{"compound": "C3H10N10O2", "space_group": "P-1", "method": "r2SCAN+SOC", "spin-orbit-induced spin splitting in the valence band [meV]": 0.00, "valence-band linear Rashba/Dresselhaus spin-splitting coefficient [eV Å]": 0.00, "CB spin splitting [meV]": 0.00, "spin-splitting coefficient α for conduction electrons [eV Å]": 0.00}